DFT results

* orthorhombic BaSrGa4O8 (space group Imm2, orthorhombic): r²SCAN phonon frequency ω of the mode with the highest Raman intensity 506 cm-1, Raman peak area percent (strongest line) 40, Raman efficiency dS/dΩ of the most intense line 76 ×10⁻⁹ per cm per sr, spectrally integrated Raman efficiency (all bands) 190 ×10⁻⁹ per cm per sr, mean optical dielectric constant 3.26
* rhombohedral TiTa(PO4)3 (space group R3c, rhombohedral): r²SCAN phonon frequency ω of the mode with the highest Raman intensity 1003 cm-1, Raman peak area percent (strongest line) 17, Raman efficiency dS/dΩ of the most intense line 130 ×10⁻⁹ per cm per sr, spectrally integrated Raman efficiency (all bands) 770 ×10⁻⁹ per cm per sr, mean optical dielectric constant 3.33